Simulation summary

bare TiN(100) surface, (1-ethyl-1,4-cyclohexadiene)(ethylbenzene)ruthenium adsorbed on a full inhibitor layer of trimethoxy(propyl)silane (bound by Si(nPr)(OMe)3 → SiC5H13O2* + CH3O*; 1.7 per nm²), less one molecule per cell,, cell footprint 1.78 nm² by transition-state theory on r2SCAN+rVV10 (remark: not checked against measurements; with estimated vibrations) → Arrhenius activation energy of molecular desorption at 250 °C 1.08 eV, log10 of the attempt frequency for molecular desorption in s⁻¹ at 250 °C 19.1, lg(k_des/s⁻¹), molecular desorption, T = 150 °C 6.2, lg(k_des/s⁻¹), molecular desorption, T = 250 °C 8.7, lg(k_des/s⁻¹), molecular desorption, T = 350 °C 10.3
clean (0001) surface of ruthenium, (benzene)(1,3-cyclohexadiene)ruthenium adsorbed on a full inhibitor layer of aniline (bound by aniline → C6H6N* + ½ H2; 1.9 per nm²), cell footprint 1.57 nm² by transition-state theory on r2SCAN+rVV10 (remark: not checked against measurements; with estimated vibrations) → Arrhenius activation energy of molecular desorption at 250 °C 0.95 eV, log10 of the attempt frequency for molecular desorption in s⁻¹ at 250 °C 17.9, lg(k_des/s⁻¹), molecular desorption, T = 150 °C 6.5, lg(k_des/s⁻¹), molecular desorption, T = 250 °C 8.7, lg(k_des/s⁻¹), molecular desorption, T = 350 °C 10.2
a-SiO2 with an OH site density of 4.1 sites/nm², tetrakis(dimethylamido)hafnium adsorbed on a full inhibitor layer of 1,2,4-triazole (bound by triazole + OH* → C2H2N3* + H2O; 3.4 per nm²), cell footprint 1.45 nm² by transition-state theory on optB88-vdW//r2SCAN+rVV10 (remark: not checked against measurements; one patch of a glass that a learned potential made; the slab has a lower form; with estimated vibrations) → Arrhenius activation energy of molecular desorption at 250 °C 1.20 eV, lg(k_des/s⁻¹), molecular desorption, T = 150 °C 7.5, lg(k_des/s⁻¹), molecular desorption, T = 250 °C 10.3, lg(k_des/s⁻¹), molecular desorption, T = 350 °C 12.1
a-HfO2 with an OH site density of 6.7 sites/nm², (cyclopentadienyl)tris(dimethylamido)hafnium adsorbed on a full inhibitor layer of acetic acid (bound by AcOH + OH* → C2H3O2* + H2O; 6.7 per nm²), less one molecule per cell,, cell footprint 1.19 nm² by transition-state theory on HSE06-D3(BJ)//r2SCAN+rVV10 (remark: not checked against measurements; a better pose may have been missed; one patch of a glass that a learned potential made; with estimated vibrations) → Arrhenius activation energy of molecular desorption at 250 °C 0.71 eV, lg(k_des/s⁻¹), molecular desorption, T = 150 °C 10.7, lg(k_des/s⁻¹), molecular desorption, T = 250 °C 12.3
amorphous Si3N4 with 4.3 NH2 and 4.3 NH per nm², Mo(CO)6 adsorbed on a full inhibitor layer of butanal (bound by butanal → C4H8O*; 0.9 per nm²), 1.16 nm² cell by transition-state theory on r2SCAN+rVV10 (remark: not checked against measurements; one patch of a glass that a learned potential made; the slab has a lower form; with estimated vibrations) → Arrhenius activation energy of molecular desorption at 250 °C 0.48 eV, log10 of the attempt frequency for molecular desorption in s⁻¹ at 250 °C 16.4, lg(k_des/s⁻¹), molecular desorption, T = 150 °C 10.7, lg(k_des/s⁻¹), molecular desorption, T = 250 °C 11.8, lg(k_des/s⁻¹), molecular desorption, T = 350 °C 12.5
a-Al2O3 with an OH site density of 7.2 sites/nm², MoCl5 adsorbed on a full inhibitor layer of 1,2,4-triazole (bound by triazole + OH* → C2H2N3* + H2O; 2.7 per nm²), less one molecule per cell,, cell footprint 1.11 nm² by transition-state theory on rev-vdW-DF2//r2SCAN+rVV10 (remark: not checked against measurements; one patch of a glass that a learned potential made; the slab has a lower form; with estimated vibrations) → Arrhenius activation energy of molecular desorption at 400 °C 1.55 eV, lg(k_des/s⁻¹), molecular desorption, T = 250 °C 3.2, lg(k_des/s⁻¹), molecular desorption, T = 400 °C 6.5, lg(k_des/s⁻¹), molecular desorption, T = 550 °C 8.6
bare Mo(110), tricarbonyl(cycloheptatriene)molybdenum adsorbed, 1.12 nm² cell by transition-state theory on optB88-vdW//r2SCAN+rVV10 (remark: not checked against measurements; the adsorbed molecule has a nearly broken bond) → Arrhenius activation energy of molecular desorption at 250 °C 5.10 eV, lg(k_des/s⁻¹), molecular desorption, T = 150 °C -40.2, lg(k_des/s⁻¹), molecular desorption, T = 250 °C -28.5, lg(k_des/s⁻¹), molecular desorption, T = 350 °C -20.6, lg(k_des/s⁻¹), molecular desorption, T = 450 °C -15.0
clean (110) surface of tungsten, MoF6 adsorbed on a full inhibitor layer of trimethoxy(propyl)silane (bound by Si(nPr)(OMe)3 → SiC5H13O2* + CH2O* + ½ H2; 2.0 per nm²), less one molecule per cell,, cell footprint 1.48 nm² by transition-state theory on r2SCAN+rVV10 (remark: not checked against measurements; the reference layer relaxed to a lower form; with estimated vibrations) → Arrhenius activation energy of molecular desorption at 400 °C 4.06 eV, log10 of the attempt frequency for molecular desorption in s⁻¹ at 400 °C 16.6, lg(k_des/s⁻¹), molecular desorption, T = 250 °C -22.6, lg(k_des/s⁻¹), molecular desorption, T = 400 °C -13.8, lg(k_des/s⁻¹), molecular desorption, T = 550 °C -8.3